{"formula": "B2 W0.5Mo0.5", "xc": "GGA-PBEsol", "mean atomic volume [Å³/atom]": 15.5}